Calculations on ScGeSbTe4 [R3m] with rVV10 yield a volume per atom of 31.4 Å3/atom.
Calculations on CoIrPtTi [Pmmm, No. 47] with optB88-vdW yield a volume per atom of 13.8 Å3/atom.
Calculations on GeLi2PbS4 [I-42m, No. 121] (uniaxially strained by +1.2% along [001]) with LDA yield a volume per atom of 19.9 Å3/atom.
With r2SCAN+SOC, we obtain for CuGeZr [I4/mmm, No. 139] a volume per atom of 16.3 Å3/atom.
Calculations on BaF6Fr2Sr [Fm-3m, No. 225] (-2% (111) biaxial strain) with HSE06 (remark: doubtful: the cell may not be fully relaxed) yield a volume per atom of 23.8 Å3/atom.
Calculations on Hg4MgSTe4 [I-4m2, No. 119] (+1.5% (001) biaxial strain) with r2SCAN yield a volume per atom of 33.4 Å3/atom.
With PET-MAD-S 1.6+D3(BJ) (machine-learned potential), we obtain for CaCd2MgSe4 [P2/m, No. 10] a volume per atom of 22.7 Å3/atom.
Calculations on MgCaS2 [R-3m] with PBEsol+D3(BJ) yield a volume per atom of 19.0 Å3/atom.